With LAK on r2SCAN geometries, we obtain for a Ga atom (bonded to 4 O at 1.78 to 1.91 Å) in low-density a-InGaZnO4 (ρ = 4.75 g/cm³) (defect-free, quenched sample 7) (remark: such values missed their lab check; a learned potential made the glass; the sign means little, as η is near 1) a ⁷¹Ga C_Q of 20.2 MHz.
Calculations on a Ga atom (bonded to 5 O; to 4 O without the defect; 2.32 Å from the defect) at interstitial H (charge +1; as a hydroxyl; nearest metals Ga at 2.3 Å, Ga at 2.3 Å, Ga at 2.8 Å, Ga at 2.8 Å and Ga at 3.2 Å) in amorphous Ga2O3 with DFT (r2SCAN) (remark: such values missed their lab check; a learned potential made the glass) yield a ⁷¹Ga C_Q of -22.1 MHz and a quadrupole asymmetry parameter η of 0.57.
Calculations on a Ga atom (bonded to 4 O; 3.00 Å from the defect) at interstitial H (charge -1; as a hydroxyl; nearest metals In at 2.6 Å, In at 2.8 Å, Ga at 2.9 Å, Ga at 3.0 Å and Ga at 3.4 Å) in amorphous indium-gallium oxide (1:2 In:Ga) with DFT (r2SCAN) (remark: such values missed their lab check; a learned potential made the glass; metals trap two of the electrons, and in HSE06 such forms are almost never as stable as charge +1) yield a ⁷¹Ga C_Q of 20.8 MHz and a quadrupole asymmetry parameter η of 0.71.
With HSE06 on r2SCAN geometries, we obtain for a Ga atom (bonded to 5 O; 4.00 Å from the defect) at interstitial H (charge +1; as a hydroxyl; nearest metals Ga at 2.3 Å, Zn at 2.4 Å, Ga at 2.5 Å, Zn at 2.7 Å and Ga at 2.9 Å) in amorphous mixed oxide of indium, gallium and zinc in the atomic proportions 1:2:1 (remark: such values missed their lab check; a learned potential made the glass) a ⁷¹Ga C_Q of 13.1 MHz.
With HSE06 on r2SCAN geometries, we obtain for a Ga atom (bonded to 4 O; 2.89 Å from the defect) at interstitial H (charge +1; as a hydroxyl; nearest metals Ga at 2.3 Å, Zn at 2.7 Å, In at 2.7 Å, Ga at 2.9 Å and In at 2.9 Å) in amorphous In-Ga-Zn oxide (In:Ga:Zn = 1:3:2) (remark: such values missed their lab check; a learned potential made the glass) a ⁷¹Ga C_Q of 12.7 MHz.